* glassy Hf–Al–Zr–Y–O–N (17.2 at.% Hf, 10.4 at.% Al, 10.4 at.% Zr, 2 at.% Y, 32.4 at.% O and 27.6 at.% N): r2SCAN with HSE06's shift (remark: a learned potential made the glass) calculated Tauc bandgap E_g 3.24 eV, index of refraction (n) for 633 nm light 2.407
* glassy GeSbSe (atomic ratio Ge:Sb:Se = 9:17:74): r2SCAN with HSE06's shift (remark: a learned potential made the glass; this method failed a lab check: Tauc gap, between like materials) calculated Tauc bandgap E_g 1.39 eV
* glassy Y–Ta–Ti–Hf–O (10.1 at.% Y, 8.7 at.% Ta, 8.7 at.% Ti, 6 at.% Hf and 66.4 at.% O): r2SCAN with HSE06's shift (remark: a learned potential made the glass) calculated Tauc bandgap E_g 4.41 eV, index of refraction (n) for 633 nm light 2.149
* glassy Hf–Zr–Mg–O–N (22.1 at.% Hf, 8.3 at.% Zr, 5.8 at.% Mg, 58 at.% O and 5.7 at.% N): r2SCAN with HSE06's shift (remark: a learned potential made the glass) calculated Tauc bandgap E_g 4.41 eV, index of refraction (n) for 633 nm light 2.121
* amorphous Ti51Nb49 oxide: r2SCAN with HSE06's shift (remark: a learned potential made the glass) calculated Tauc bandgap E_g 4.06 eV, index of refraction (n) for 633 nm light 2.293
* glassy Y–Nb–Al–La–O (18.4 at.% Y, 8.1 at.% Nb, 7.4 at.% Al, 2.9 at.% La and 63.2 at.% O): r2SCAN with HSE06's shift (remark: a learned potential made the glass) calculated Tauc bandgap E_g 4.55 eV, index of refraction (n) for 633 nm light 2.014
* glassy AsSe (atomic ratio As:Se = 13:87): r2SCAN with HSE06's shift (remark: a learned potential made the glass; this method failed a lab check: Tauc gap, between like materials) calculated Tauc bandgap E_g 1.37 eV
* glassy Mg–Al–Hf–O (14.6 at.% Mg, 14.2 at.% Al, 11.8 at.% Hf and 59.4 at.% O): r2SCAN with HSE06's shift (remark: a learned potential made the glass) calculated Tauc bandgap E_g 5.73 eV, index of refraction (n) for 633 nm light 1.825
* amorphous La65Si18Nb17 oxide: r2SCAN with HSE06's shift (remark: a learned potential made the glass) calculated Tauc bandgap E_g 4.84 eV, index of refraction (n) for 633 nm light 1.999
* glassy GeTeSe (atomic ratio Ge:Te:Se = 33:50:17): r2SCAN with HSE06's shift (remark: a learned potential made the glass; this method failed a lab check: Tauc gap, between like materials) calculated Tauc bandgap E_g 0.693 eV
* amorphous Ta64Ba36 oxide: r2SCAN with HSE06's shift (remark: a learned potential made the glass) calculated Tauc bandgap E_g 5.07 eV, index of refraction (n) for 633 nm light 1.933
* glassy Ta–Ti–Sc–O (17.3 at.% Ta, 11.4 at.% Ti, 2.2 at.% Sc and 69.2 at.% O): r2SCAN with HSE06's shift (remark: a learned potential made the glass) calculated Tauc bandgap E_g 4.37 eV, index of refraction (n) for 633 nm light 2.186
* glassy Al–B–O–N (22.2 at.% Al, 21.4 at.% B, 38.3 at.% O and 18 at.% N): r2SCAN with HSE06's shift (remark: a learned potential made the glass) calculated Tauc bandgap E_g 5.06 eV, index of refraction (n) for 633 nm light 1.738
* glassy SiS (atomic ratio Si:S = 46:54): r2SCAN with HSE06's shift (remark: a learned potential made the glass; this method failed a lab check: Tauc gap, between like materials) calculated Tauc bandgap E_g 2.50 eV
* glassy Al–Sr–O (32.6 at.% Al, 9.2 at.% Sr and 58.2 at.% O): r2SCAN with HSE06's shift (remark: a learned potential made the glass) calculated Tauc bandgap E_g 5.32 eV, index of refraction (n) for 633 nm light 1.678
* glassy Al–Zr–Hf–O (23.9 at.% Al, 7.1 at.% Zr, 6.3 at.% Hf and 62.7 at.% O): r2SCAN with HSE06's shift (remark: a learned potential made the glass) calculated Tauc bandgap E_g 5.64 eV, index of refraction (n) for 633 nm light 1.881
* amorphous Si79Al21 oxynitride with 25% N: r2SCAN with HSE06's shift (remark: a learned potential made the glass) calculated Tauc bandgap E_g 5.75 eV, index of refraction (n) for 633 nm light 1.628
* amorphous As10Ge9In8Te73: r2SCAN with HSE06's shift (remark: a learned potential made the glass; this method failed a lab check: Tauc gap, between like materials) calculated Tauc bandgap E_g 0.724 eV
* glassy Si–Al–O–N (24.4 at.% Si, 14.3 at.% Al, 43.5 at.% O and 17.8 at.% N): r2SCAN with HSE06's shift (remark: a learned potential made the glass) calculated Tauc bandgap E_g 5.45 eV, index of refraction (n) for 633 nm light 1.711
* glassy Si–Al–B–O (25.2 at.% Si, 6.6 at.% Al, 3.1 at.% B and 65 at.% O): r2SCAN with HSE06's shift (remark: a learned potential made the glass) calculated Tauc bandgap E_g 7.10 eV, index of refraction (n) for 633 nm light 1.485
* amorphous Si50Al40Ge10 oxide: r2SCAN with HSE06's shift (remark: a learned potential made the glass) calculated Tauc bandgap E_g 5.47 eV, index of refraction (n) for 633 nm light 1.553
* amorphous Ta50Pb31Hf19 oxide: r2SCAN with HSE06's shift (remark: a learned potential made the glass) calculated Tauc bandgap E_g 4.14 eV, index of refraction (n) for 633 nm light 2.142
* glassy Hf–Ta–Al–O (28.1 at.% Hf, 3.3 at.% Ta, 1.7 at.% Al and 66.9 at.% O): r2SCAN with HSE06's shift (remark: a learned potential made the glass) calculated Tauc bandgap E_g 5.07 eV, index of refraction (n) for 633 nm light 2.077
* glassy B–Mg–Si–O (28.8 at.% B, 9.1 at.% Mg, 3.3 at.% Si and 58.8 at.% O): r2SCAN with HSE06's shift (remark: a learned potential made the glass) calculated Tauc bandgap E_g 7.03 eV, index of refraction (n) for 633 nm light 1.532
* glassy Si–Zr–Al–Ba–O (11.6 at.% Si, 9 at.% Zr, 8.6 at.% Al, 8.3 at.% Ba and 62.5 at.% O): r2SCAN with HSE06's shift (remark: a learned potential made the glass) calculated Tauc bandgap E_g 5.78 eV, index of refraction (n) for 633 nm light 1.762
* glassy GeAsSe (atomic ratio Ge:As:Se = 26:18:56): r2SCAN with HSE06's shift (remark: a learned potential made the glass; this method failed a lab check: Tauc gap, between like materials) calculated Tauc bandgap E_g 1.53 eV
* amorphous Si59Zr24Al17 oxide: r2SCAN with HSE06's shift (remark: a learned potential made the glass) calculated Tauc bandgap E_g 5.87 eV, index of refraction (n) for 633 nm light 1.656
* glassy Hf–Si–O–N (27.9 at.% Hf, 10.3 at.% Si, 32.1 at.% O and 29.6 at.% N): r2SCAN with HSE06's shift (remark: a learned potential made the glass) calculated Tauc bandgap E_g 3.62 eV, index of refraction (n) for 633 nm light 2.291
* glassy Hf–Sr–O (27.8 at.% Hf, 8.3 at.% Sr and 63.9 at.% O): r2SCAN with HSE06's shift (remark: a learned potential made the glass) calculated Tauc bandgap E_g 5.53 eV, index of refraction (n) for 633 nm light 1.983
* glassy Zr–Hf–Ta–O (26.3 at.% Zr, 3.9 at.% Hf, 2.6 at.% Ta and 67.1 at.% O): r2SCAN with HSE06's shift (remark: a learned potential made the glass) calculated Tauc bandgap E_g 5.02 eV, index of refraction (n) for 633 nm light 2.192
* glassy GeAsSbSe (atomic ratio Ge:As:Sb:Se = 18:8:12:62): r2SCAN with HSE06's shift (remark: a learned potential made the glass; this method failed a lab check: Tauc gap, between like materials) calculated Tauc bandgap E_g 1.68 eV
* amorphous Ti83Pb17 oxide: r2SCAN with HSE06's shift (remark: a learned potential made the glass) calculated Tauc bandgap E_g 3.82 eV, index of refraction (n) for 633 nm light 2.410